First-principles data

Crystal, Space group, System, Theory, Remark, Result, experiment
tetragonal Ag3 Cu3 Sn2, "P4mm, no. 99", "Sn-site Cd (Cd_Sn) (next to 4 Ag and 8 Cu), 1/8 substitution", r²SCAN, -, length of lattice vector a 4.114 Å; unit-cell edge length c 7.768 Å; avg. dopant–NN distance (12 neighbors) 2.828 Å; lattice volume change on a per-atom basis -0.562 %, -
hexagonal Ba3 Ge1 In2 Mg3, "P-62m, no. 189", -, PBEsol, -, length of lattice vector a 8.447 Å; unit-cell edge length c 4.573 Å; crystallographic density D_x 4.626 g/cc; nearest-neighbor distance averaged over all atoms 3.216 Å; mean interatomic distance between germanium and its 9 nearest neighbouring atoms 3.140 Å, -
Ba7 Ca1 Sr4, -, "(10-10)-oriented film, thickness ≈ 12 Å, indices referred to the ordered cell", PBEsol, -, length of lattice vector a 6.747 Å; lattice parameter b 16.53 Å; nearest-neighbor distance averaged over all atoms 4.029 Å; thickness between the outermost atoms 9.522 Å, -
rhombohedral ordered K0.5Na0.5SnCl3, "R3, no. 146", -, PBEsol, -, length of lattice vector a 7.467 Å; unit-cell edge length c 18.70 Å, -
tetragonal Ba1 Ca2 O1 Sb2 Sr1, "I4mm, no. 107", -, r²SCAN, -, length of lattice vector a 4.842 Å; unit-cell edge length c 17.46 Å; crystallographic density D_x 4.579 g/cc; nearest-neighbor distance averaged over all atoms 2.807 Å; shortest nearest-neighbor distance 2.425 Å, -
hexagonal In1 N2 S1 Ti4, "P-6m2, no. 187", -, r²SCAN, -, length of lattice vector a 3.132 Å; unit-cell edge length c 12.48 Å, -
triclinic Bi2 Mn1 S4, "P-1, no. 2", "Mn-site Sb (Sb_Mn) (site 2 of 2), 1/4 substitution", r²SCAN, not the ground state, length of lattice vector a 4.010 Å; lattice parameter b 6.689 Å; unit-cell edge length c 13.56 Å; avg. dopant–NN distance (6 neighbors) 2.763 Å; lattice volume change on a per-atom basis 1.516 %, -
tetragonal Cu4 Si1, "I4/m, no. 87", -, r²SCAN, -, length of lattice vector a 5.623 Å; unit-cell edge length c 3.666 Å; crystallographic density D_x 8.087 g/cc; nearest-neighbor distance averaged over all atoms 2.471 Å; shortest nearest-neighbor distance 2.471 Å, Cu4 Si1 (phase not stated): density = 7.53 g/cm³
orthorhombic Mo1 Nb1 Si1, "Pnma, no. 62", -, r²SCAN, -, length of lattice vector a 6.802 Å; lattice parameter b 3.386 Å; unit-cell edge length c 8.065 Å, -
orthorhombic Ba1 Hf2 O6 Pb1, "Imm2, no. 44", -, PBEsol, -, length of lattice vector a 5.853 Å; lattice parameter b 8.256 Å; unit-cell edge length c 5.910 Å, -
tetragonal Ce2 Ga10 Ni1, "I4/mmm, no. 139", -, PBEsol, -, length of lattice vector a 4.262 Å; unit-cell edge length c 25.77 Å, -
ε-InSe, "P-6m2, no. 187", "Se-site Pd (Pd_Se) (site 1 of 2), 1/16 substitution", r2SCAN+rVV10, -, length of lattice vector a 4.006 Å; unit-cell edge length c 16.31 Å; avg. dopant–NN distance (3 neighbors) 2.667 Å; lattice volume change on a per-atom basis -3.795 %, -